Calculated properties

InLi2CaS4 in I-42m, no. 121 | vdW-DF-cx (remark: doubtful: it relaxed to a cell whose proportions differ from the given one's by over 8%) | density of states within about 0.2 eV of the Fermi level 0.854 states/eV per atom
Mo2WC3 in Amm2, no. 38 | DFT (r2SCAN) | density of states within about 0.2 eV of the Fermi level 0.176 states/eV per atom | Drude plasma energy (mean over directions) 3.707 eV | resistivity times mean free path, ρλ (mean over directions) 20.21 10⁻¹⁶ Ω m²
Ga2Se2Te in R-3m, no. 166 | DFT (LDA) | density of states within about 0.2 eV of the Fermi level 0.296 states/eV per atom
Au2LaSrP2 in P-3m1, no. 164 | r2SCAN-L | density of states within about 0.2 eV of the Fermi level 0.367 states/eV per atom
full-Heusler Fe2MnSi | DFT (LDA) | density of states within about 0.2 eV of the Fermi level 1.010 states/eV per atom | mean Fermi velocity 1.362 10⁵ m/s | spin polarisation near the Fermi level 96.29 % | largest spin moment on one atom 2.287 μB
AlSc3N in Cmmm, no. 65 | hybrid DFT (HSE06) | density of states within about 0.2 eV of the Fermi level 0.432 states/eV per atom
epsilon-tantalum mononitride in P-62m, no. 189, -0.8% biaxial strain in the (0001) plane | HISS+SOC | density of states within about 0.2 eV of the Fermi level 0.058 states/eV per atom | energy relative to the unstrained cell 3.553 meV/atom | mean in-plane stress, positive in tension -6.378 GPa
AlTaZrC in P63mc, no. 186 | DFT-PBEsol | density of states within about 0.2 eV of the Fermi level 0.318 states/eV per atom | shear modulus (Hill average) 117.8 GPa | Young's modulus (Hill average) 286.5 GPa | elastic constant C11 326.8 GPa | elastic constant C12 85.37 GPa | elastic constant C13 103.7 GPa